Simulation summary

r2SCAN meta-GGA run on V₄SnC₂S (No. 187) finished: nearest-neighbour bond length d(V–C) = 2.03 Å, nearest-neighbour bond length d(V–S) = 2.43 Å, nearest-neighbour bond length d(V–Sn) = 2.90 Å